Calculated properties

With GGA-PBEsol, we obtain for an atomically thin sheet of WMoSeS2Te a ΔE_mix vs. isostructural 2D WMoS3Te and 2D WMoSe3Te of 15.44 meV/atom.